DFT results

With HSE06+SOC, we obtain for an In0.5Ga0.5P/Al0.5Ga0.5As heterostructure, pseudomorphic on In0.5Ga0.5P(001) an electron barrier from the first layer into the second of 0.207 eV, a hole barrier from the first layer into the second of -0.190 eV, a theoretical first layer's gap of 1.936 eV and a theoretical second layer's gap of 1.953 eV.